Calculated properties

When HI on an a-Al2O3 surface with an OH density of 7.2 nm⁻² (coverage 0.90 per nm², intact) is calculated with r2SCAN+rVV10 (remark: not checked against measurements; one small patch, and a learned potential made the glass; the surface is metastable, as it has a lower form; at best metastable, as a reacted form is lower in r2SCAN+rVV10), the adsorption energy E_ads (negative = exothermic) is -0.47 eV. We ran RPBE-D3//r2SCAN+rVV10 on adsorbed ClF3 on fluorinated monoclinic-phase HfO2(001) with a bridging F density of 7.6 nm⁻² (coverage 0.95 per nm², intact) (remark: not checked against measurements; one of several forms of this termination; the surface is metastable, as it has a lower form; at best metastable, as a reacted form is lower in r2SCAN+rVV10) and found that its adsorption energy E_ads (negative = exothermic) is -0.44 eV. When SiMe3(OMe) adsorbed on TiN(111), with a full layer of O in the places of the next N, and H on one O in three (coverage 1.08 per nm², intact) is calculated with RPA@PBEsol//r2SCAN+rVV10 (remark: not checked against measurements; an idealized termination), the adsorption energy E_ads (negative = exothermic) is -0.76 eV. We ran r2SCAN+rVV10 on acetylacetone (enol) adsorbed on Ir(111), with a quarter layer of O in fcc hollows (2×2) (coverage 0.98 per nm², intact) (remark: not checked against measurements; a bond of the surface opens) and found that its adsorption energy E_ads (negative = exothermic) is -1.68 eV. We ran r2SCAN+rVV10//rev-vdW-DF2 on AlH3(N(CH3)3) adsorbed on Al-terminated θ-CuAl2(001) precovered with 1.1 dmap per nm² (1.83 nm² cell, dmap: 1-dimethylamino-2-propoxide) (remark: the same calculation in rev-vdW-DF2 missed its lab check on clean surfaces; the surface itself rearranges) and found that its E_ads (negative if bound) is -1.78 eV. When hydroxylated monoclinic ZrO2(-111) (4.5 bridging OH per nm²) with adsorbed CF4 (coverage 0.75 per nm², intact) is calculated with ωB97M-V//r2SCAN+rVV10 (remark: not checked against measurements), the adsorption energy E_ads (negative = exothermic) is -0.37 eV. We ran RPA@PBEsol//r2SCAN+rVV10 on SiH3(NMe2) adsorbed on Si0.5Ge0.5(100)-(2×1), with one H on each dimer atom (coverage 0.82 per nm², intact) (remark: not checked against measurements; one random arrangement of the alloy) and found that its adsorption energy E_ads (negative = exothermic) is -0.28 eV. We ran vdW-DF2 on Mo(CO)6 on clean Mo(110) (coverage 0.89 per nm², intact) (remark: the same calculation in r2SCAN+rVV10 missed its lab check; partly dissociated, with a bond stretched by over 18%) and found that its adsorption energy E_ads (negative = exothermic) is -2.21 eV. When Ru(acac)3 adsorbed on β-Si3N4(0001) with 6.0 F and 6.0 NH per nm² (coverage 0.67 per nm², intact) is calculated with rev-vdW-DF2//r2SCAN+rVV10 (remark: not checked against measurements), the adsorption energy E_ads (negative = exothermic) is -0.53 eV. When N2 adsorbed on α-quartz SiO2(0001) with 9.7 geminal silanols per nm² (coverage 0.70 per nm², intact) is calculated with RPBE-D3//r2SCAN+rVV10 (remark: the same calculation in r2SCAN+rVV10 missed its lab check), the adsorption energy E_ads (negative = exothermic) is -0.12 eV. When SiMe3F adsorbed on bare Co(0001) (coverage 1.19 per nm², intact) is calculated with vdW-DF2 (remark: the same calculation in r2SCAN+rVV10 missed its lab check; at best metastable, as a reacted form is lower in r2SCAN+rVV10), the adsorption energy E_ads (negative = exothermic) is -0.36 eV. We ran vdW-DF2 on F adatom on clean Ni(100) (coverage 1.04 per nm²) (remark: the same calculation in r2SCAN+rVV10 missed its lab check) and found that its adsorption energy E_ads (negative = exothermic) is -4.18 eV and its adsorption energy with respect to 1/2 F2(g) is -3.27 eV. When GaMe3 adsorbed on fluorinated rutile TiO2(110), with 5.2 terminal F and 5.2 bridging F per nm² (coverage 0.87 per nm², intact) is calculated with RPBE-D3//r2SCAN+rVV10 (remark: not checked against measurements; the gap nearly closes, so it's sensitive to the cell and method; depends on the slab's thickness; the surface is metastable, as it has a lower form; at best metastable, as a reacted form is lower in r2SCAN+rVV10), the adsorption energy E_ads (negative = exothermic) is -0.46 eV. We ran rev-vdW-DF2 on CH3CH(CH3)NC(CH3)NC(CH3)CH3 adsorbed on Ni-terminated δ-Ni2Si(100) (axes b < a < c) (remark: this method missed its lab check) and found that its E_ads (negative if bound) is -2.45 eV and its ΔEf (vs. CH4(g), NH3(g), H2(g)) is 5.44 eV. When HfCl4 adsorbed on Si(111), with one Cl on each top Si atom (coverage 0.87 per nm², intact) is calculated with CCSD(T)-corrected RPA+rSE//r2SCAN+rVV10 (remark: not checked against measurements), the adsorption energy E_ads (negative = exothermic) is -0.34 eV. When AlF adsorbed on Al/Ir-terminated IrAl(110) is calculated with RPBE//rev-vdW-DF2 (remark: the same calculation in rev-vdW-DF2 missed its lab check), the E_ads (negative if bound) is -2.90 eV and the formation energy w.r.t. Al(s) + HF(g) + H2(g) is -2.84 eV. When HfBr4 adsorbed on bare monoclinic WO3(001) (coverage 0.92 per nm², intact) is calculated with ωB97M-V//r2SCAN+rVV10 (remark: not checked against measurements), the adsorption energy E_ads (negative = exothermic) is -1.64 eV. We ran r2SCAN+rVV10 on CoCp(CO)2 adsorbed on bare RuAl(110) (coverage 1.00 per nm², intact) (remark: this method missed its lab check) and found that its adsorption energy E_ads (negative = exothermic) is -3.91 eV. We ran optB88-vdW//rev-vdW-DF2 on CH2NH adsorbed at the (011) face of PtSi with Si termination (axis convention b < a < c) (remark: the same calculation in rev-vdW-DF2 missed its lab check) and found that its E_ads (negative if bound) is -1.99 eV and its ΔEf (vs. CH4(g), NH3(g), H2(g)) is 0.35 eV. We ran ωB97M-V//r2SCAN+rVV10 on O2 on the clean wurtzite ZnO(10-10) surface (coverage 0.75 per nm², intact) (remark: not checked against measurements) and found that its adsorption energy E_ads (negative = exothermic) is -0.19 eV. We ran rev-vdW-DF2 on ZrCp(NMe2)3 adsorbed on bare C54-TiSi2(001) (coverage 0.64 per nm², intact) (remark: not checked against measurements; the thin slab distorts; the surface is metastable, as it has a lower form; at best metastable, as a reacted form is lower in r2SCAN+rVV10) and found that its adsorption energy E_ads (negative = exothermic) is -2.31 eV. We ran optB88-vdW//rev-vdW-DF2 on adsorbed F atom on SiF-precovered Ru(0001), SiF precoverage 7.9 × 10¹⁴ cm⁻² (1.02 nm² cell) (remark: the same calculation in rev-vdW-DF2 missed its lab check on clean surfaces; the layer has a lower arrangement that the search missed; the search may have missed a lower arrangement of the layer) and found that its E_ads (negative if bound) is -4.09 eV and its shift in adsorption energy vs. the clean surface (positive if weaker) is 0.17 eV. When BuOH adsorbed on W(110), with half a layer of O in threefold hollows (2×1) (coverage 0.88 per nm², intact) is calculated with vdW-DF2 (remark: not checked against measurements), the adsorption energy E_ads (negative = exothermic) is -0.89 eV. We ran r2SCAN+rVV10//rev-vdW-DF2 on SiI3N(CH3)2 adsorbed on Si-terminated tetragonal WSi2(112) (remark: the same calculation in rev-vdW-DF2 missed its lab check) and found that its E_ads (negative if bound) is -1.25 eV and its E_f vs. CH4(g), NH3(g), SiH4(g), HI(g) and H2(g) is -1.78 eV. We ran RPBE//rev-vdW-DF2 on cyclo[CH2CH2CH2CH2CH2CH2] adsorbed on Si-terminated tetragonal MoSi2(112) (remark: the same calculation in rev-vdW-DF2 missed its lab check) and found that its E_ads (negative if bound) is 0.24 eV and its E_form using CH4 gas and H2 gas as references is 4.95 eV. When HCl on 1 ML Cl-capped Ge(111) (one Cl atop each top Ge) (coverage 0.80 per nm², intact) is calculated with rev-vdW-DF2//r2SCAN+rVV10 (remark: not checked against measurements), the adsorption energy E_ads (negative = exothermic) is -0.14 eV. When CH3CCH adsorbed on Al/Ni-terminated NiAl(110) precovered with 12.8 Al per nm² (0.94 nm² cell) is calculated with RPBE//rev-vdW-DF2 (remark: the same calculation in rev-vdW-DF2 missed its lab check on clean surfaces), the E_ads (negative if bound) is -1.09 eV and the shift in adsorption energy vs. the clean surface (positive if weaker) is 0.04 eV. When CHF3/monolayer WSe2, freestanding (coverage 0.66 per nm², intact) is calculated with ωB97M-V//r2SCAN+rVV10 (remark: not checked against measurements), the adsorption energy E_ads (negative = exothermic) is -0.20 eV. When the AsH3/β-Ga2O3(010) adsorption system, bare surface (coverage 0.73 per nm², intact) is calculated with rev-vdW-DF2//r2SCAN+rVV10 (remark: not checked against measurements; the surface is metastable, as it has a lower form; at best metastable, as a reacted form is lower in r2SCAN+rVV10), the adsorption energy E_ads (negative = exothermic) is -0.87 eV. When atomic H adsorbed on bare tetragonal SrTiO3(001), TiO2-ended (coverage 0.83 per nm²) is calculated with RPBE-D3//r2SCAN+rVV10 (remark: not checked against measurements; a self-trapped state could be lower; the gap nearly closes, so it's sensitive to the cell and method; the real surface's reconstruction is left out), the adsorption energy E_ads (negative = exothermic) is -2.75 eV and the adsorption energy with respect to 1/2 H2(g) is -0.46 eV. When H2S on the fluorinated (111) surface of bixbyite Y2O3 carrying 9.3 F atoms per nm² (coverage 0.52 per nm², intact) is calculated with r2SCAN+rVV10 (remark: not checked against measurements; one of several forms of this termination; at best metastable, as a reacted form is lower in r2SCAN+rVV10), the adsorption energy E_ads (negative = exothermic) is -0.54 eV. We ran ωB97M-V//r2SCAN+rVV10 on AlMe3 adsorbed on bare hexagonal La2O3(0001) (coverage 0.83 per nm², intact) (remark: not checked against measurements; counts from the monomer, though the vapour can be largely dimers) and found that its adsorption energy E_ads (negative = exothermic) is -2.56 eV.